Computed values

## CdZn2O3 (R3), at 5 GPa
DFT (PBEsol) results
average volume per atom: 12.7 Å3/atom

## ordered Sn₀.₂₅Ge₁.₇₅C (Cm)
DFT (PBE) results
mean density of states in a window of roughly ±0.4 eV centred on EF: 0.147 states/eV per atom

## PbSb2O6-type CaSb2O6 (P-31m)
hybrid DFT (HSE06) results
theoretical band gap: 4.61 eV
observed: band gap 3.6 eV (layered structure)

## Sn₂HfTiO₆ (Pmm2)
DFT (PBE) results
mass per unit volume: 6.642 g/cm^3
average nearest-neighbor distance: 2.012 Å
a: 3.980 Å
length of lattice vector b: 7.882 Å
c-axis length: 4.462 Å
⟨d⟩ from the Sn site to its 4 NNs: 2.421 Å

## tetragonal tin monoxide
DFT (LDA) results
frequency of the lowest Γ-point optical mode (negative values denote imaginary frequencies): 119.2 cm⁻¹

## GeSb₂Se₂Te₂, isolated sheet, uniaxial Δa/a0 = +2.25%, with a the shortest lattice vector
LAK results
remark: doubtful
ionization energy: 5.73 eV

## ScGa2AlN4 (Pm)
HSEsol results
theoretical band gap: 3.76 eV

## CsGaOSe (Pmm2), pressure: 4 GPa
DFT (PBE) results
mean density of states in a window of roughly ±0.2 eV centred on EF: 0.207 states/eV per atom
mean magnitude of the group velocity on the Fermi surface: 3.586 10⁵ m/s